[DFT (r2SCAN)] tungsten carbide (WC) in #187, indium at the carbon position (In_{C}): q_Bader(In) = -0.09 e, μ(In) = 0 μ_B, Ω_rel = 17.9 Å3, nearest In–W separation = 2.41 Å, nearest In–C separation = 2.85 Å